formula	symmetry	functional	enthalpy of mixing ΔH$_{mix}$ from the Cm end members Ga$_{2}$Al$_{3}$Sb$_{5}$ and Ga$_{2}$Al$_{3}$P$_{5}$ [meV per atom]
monoclinic ordered Ga$_{0.4}$Al$_{0.6}$Sb$_{0.8}$P$_{0.2}$	Cm	HSE06	37.63
Ga2Al3Sb2P3	Cm	HSE06	35.98